According to r2SCAN+rVV10, Si(OEt)4 adsorbed on Ir(111), with a quarter layer of O in fcc hollows (2×2) (intact molecule, surface coverage 0.98 nm^-2) (remark: at best metastable, as a reacted form is lower in r2SCAN+rVV10) has a minimum H-Ir distance between adsorbate H and surface Ir of 2.06 Å, a largest change in C-H bond length on adsorption of 0.048 Å and a largest change in C-O bond length on adsorption of -0.024 Å.